Simulation summary

We ran RPBE on a thin (001)-oriented layer of Ag2In5 (~7 Å thick ({210} of the parent cubic lattice), outermost In replaced by Au) and found that its vacuum work function is 3.95 eV. We ran rSCAN on rhombohedral NaLiNb2O6 (space group R3) (remark: doubtful: it includes the strain energy of another functional's geometry) and found that its formation energy per atom is -2.82 eV per atom. We ran GGA-PBEsol on a sheet of HfSe2 (under -0.8% of biaxial strain in its plane) and found that its theoretical widest DOS gap near the Fermi level E_F is 0.299 eV and its theoretical highest occupied to lowest unoccupied eigenvalue gap is 0.299 eV. We ran LDA on an arsenic dopant on a silicon site (As_Si) (site 3 of 4) in monoclinic ordered Sn0.2Ge0.4Si0.4 (space group Cm) (1/12 substitution) (remark: doubtful) and found that its ΔE_sub is 0.12 eV. When orthorhombic ordered Ge0.5Si0.5O2 (space group Pmmm) is calculated with PBE+D3, the average volume per atom is 8.9 Å3/atom. We ran Stillinger-Weber (force field) on rhombohedral Cd2Zn3Se2Te3 (space group R3m) and found that its average volume per atom is 28.1 Å3/atom. When orthorhombic ordered Si0.5Ge0.5 (space group Pmma) is calculated with GGA-PBEsol, the a is 3.926 angstrom, the unit-cell parameter b is 3.935 angstrom and the c is 5.551 angstrom. We ran HSE06@PBE on a (001)-oriented surface of tetragonal TeO2 (space group P43212) (9.3 Å thick) and found that its theoretical E_gap is 3.83 eV. As measured, bulk TeO2 (α, P41212) has an optical gap of 3.75 eV. When a neutral Li interstitial in HfSi5N8 (space group I-4) (28-atom cell, from the pure elements) is calculated with AM05 (remark: doubtful: it includes the strain energy of another functional's geometry), the defect formation energy is 2.80 eV. We ran r²SCAN on an indium dopant on a tin site (In_Sn) (site 2 of 2) in trigonal PbSn2C3 (space group P3m1) (1/8 substitution) and found that its theoretical highest occupied to lowest unoccupied eigenvalue gap is 0.000 eV. When the neutral hydrogen interstitial (H_i) in rhombohedral SnGeSeTe (space group R3m) (28-site supercell, all Δμ = 0 relative to the elemental phases) is calculated with MACE-MPA-0 (machine-learned potential), the defect formation energy is 0.80 eV. When an atomically thin sheet of monoclinic Ni2P2S3Te3 (space group Cm) (1 ML) is calculated with rev-vdW-DF2 (remark: doubtful), the vacuum work function is 4.82 eV. When the (11-20) surface of CdInAlO4 (space group R3m) (5.0 Å film) is calculated with GGA-PBEsol, the theoretical E_gap is 1.02 eV. When tetragonal LiPd6Cd (space group P4/mmm) is calculated with r²SCAN, the electronic density of states near the Fermi level (within about 0.4 eV) is 0.791 states/eV per atom. We ran GGA-PBEsol on a (110)-oriented surface of tetragonal TaVC2 (space group P4/mmm) (4.3 Å thick) and found that its electronic density of states near the Fermi level (within about 0.2 eV) is 0.485 states/eV per atom. We ran GGA-PBEsol on orthorhombic Al2SnO5 (space group Cmcm) and found that its formation energy per atom is -2.50 eV per atom. When a (010)-oriented surface of monoclinic GeSi2N4 (space group P21/m) (7.4 Å thick) is calculated with HSE06@PBE, the IP is 6.73 eV. When the (11-20) surface of CuCrS2 (space group R3m) (6.9 Å film) is calculated with GGA-PBE (remark: doubtful: it includes the strain energy of another functional's geometry), the surface energy σ is 0.70 J/m². We ran GGA-PBE on orthorhombic ordered SnS1.5Te0.5 (space group Ima2) and found that its a is 7.911 angstrom, its unit-cell parameter b is 10.78 angstrom and its c is 7.562 angstrom. When a neutral molybdenum-site vacancy (V_Mo) (site 1 of 2) in trigonal ordered W0.25Mo0.75N (space group P-3m1) (calculated in a cell of 32 atoms) is calculated with GGA-PBEsol (remark: doubtful: the average over energy may be far from the value at the Fermi level itself, and can even change the other way), the electronic density of states near the Fermi level (within about 0.4 eV) is 0.390 states/eV per atom. When a neutral nitrogen-site vacancy (V_N) (site 5 of 8) in monoclinic ordered Ge1.5Si1.5N4 (space group Pm) (calculated in a cell of 28 atoms) is calculated with GGA-PBEsol (remark: doubtful), the total spin moment per cell is 0.386 μ_B and the highest spin moment of any atom is 0.041 μ_B. We ran LDA on a (11-20)-oriented surface of hexagonal MoN (space group P63/mmc) (7.0 Å thick) and found that its average nearest-neighbour interatomic distance is 2.074 angstrom, its separation of the film's two opposite outermost atomic planes is 5.500 angstrom and its smallest interatomic separation is 2.018 angstrom. We ran GGA-PBEsol on tetragonal RbNaClI (space group P4mm) and found that its theoretical smallest direct gap is 3.728 eV. We ran LDA on the neutral lithium interstitial (Li_i) in 3R-GaSe (Ga-rich environment, 28 atoms per supercell) (remark: doubtful: it includes the strain energy of another functional's geometry) and found that its defect formation energy is -0.44 eV. We ran PET-OMat-S (machine-learned potential) on a (010)-oriented surface of orthorhombic FeNiB2 (space group Amm2) (8.6 Å thick) and found that its surface energy σ is 2.84 J/m². When trigonal ordered W0.5Mo0.5N (space group P3m1) is calculated with PW91, the electronic density of states near the Fermi level (within about 0.4 eV) is 0.374 states/eV per atom. We ran GGA-PBEsol on a neutral aluminum-site vacancy (V_Al) in cubic ordered AlAs0.75P0.25 (space group P-43m) (32-site supercell, all Δμ = 0 relative to the elemental phases) (remark: doubtful) and found that its defect formation energy is 4.35 eV. We ran GGA-PBE on a carbon dopant on a phosphorus site (C_P) in tetragonal GaAl3P2Sb2 (space group P-4m2) (1/8 substitution) and found that its a is 4.076 angstrom, its c is 11.66 angstrom, its average bond length at the dopant site (4 nearest neighbors) is 2.040 angstrom and its volume change per atom is -3.511 %. When a (001) film of Ta2NbSi6 (about 13 Å thick ({0001} on the underlying hexagonal axes), with W for the outermost Ta) is calculated with GGA-PBEsol, the vacuum work function is 4.56 eV. When a neutral aluminum-site vacancy (V_Al) (site 2 of 2) in monoclinic GaAl2 (space group C2/c) (calculated in a cell of 36 atoms) is calculated with LDA, the electronic density of states near the Fermi level (within about 0.4 eV) is 0.397 states/eV per atom. We ran LDA on Ir3Ge7-type Mo3Sb7 (remark: doubtful) and found that its electronic density of states near the Fermi level (within about 0.4 eV) is 0.713 states/eV per atom. When a silver dopant on a zinc site (Ag_Zn) in hexagonal LiZn3 (space group P63/mmc) (16.7% Ag doping) is calculated with LDA, the electronic density of states near the Fermi level (within about 0.4 eV) is 0.250 states/eV per atom.